DFT results

When 2,2,6,6-tetramethyl-3,5-heptanedione (enol) adsorbed on TiN(111), with a full layer of O in the places of the next N (0.68 intact molecules per nm²) is calculated with rev-vdW-DF2 (remark: an idealized termination; a bond of the surface opens), the shortest bond length between an O atom of the adsorbate and an Ti atom of the surface is 1.96 Å.